Crystal & Symmetry & Case & Theory & Average transverse strain [%] \\
\hline
TiVCl6 & P-31m & -1.6% uniaxial strain along [0001] & PBE+D3(BJ) & 0.258 \\
Mg₂CaSb₂ & P-3m1 & +1.2% uniaxial strain parallel to [1-100] & DFT (PBE) & -0.302 \\